{"compound": "Sn5In4", "space_group": "I4/mmm, no. 139", "system": "Pb_Sn (next to 8 In and 4 Sn), site fraction 1/15", "method": "r2SCAN+rVV10", "substitution energy E_sub [eV]": -0.1}
{"compound": "W3TaSe6Te2", "space_group": "P-6m2, no. 187", "system": "Fe_W (next to 3 Se and 3 Te), site fraction 1/9", "method": "rVV10", "substitution energy E_sub [eV]": 1.4}
{"compound": "SnNi3", "space_group": "I4/mmm, no. 139", "system": "Pb_Sn, site fraction 1/8", "method": "HSE06", "substitution energy E_sub [eV]": 1.2}
{"compound": "Ti3InN", "space_group": "Pm-3m", "system": "Y substituting for In, 1 in 8", "method": "PBEsol", "substitution energy E_sub [eV]": 2.0}